Computed values

- trigonal Ca2SnTe3 [P-3m1, trigonal]: r2SCAN+rVV10 density 5.00 g/cm³, energy above competing phases 35 meV/atom, cohesive energy 3.91 eV/atom